{"formula": "LiTi2O4 spinel", "xc": "r2SCAN+U, harmonic", "remark": "the same as without the splitting, since it is a metal in r²SCAN+U", "highest zone-center phonon frequency with LO-TO splitting [cm-1]": 637}